Simulation summary

Formula, Symmetry, Theory, Remark, Mixing enthalpy with respect to Pm Pt2GeSi and Pm Pd2GeSi [meV per atom]
Pt3Pd5Ge4Si4, Pm, DFT-r2SCAN, doubtful: it includes the strain energy of another functional's geometry, -15.46